At the DFT-PBE level, Cs2Zn3ZrF12 [R-3m] (biaxial ε∥ = +2.4%, (0001) plane) shows a volume of 18.4 Å³ per atom.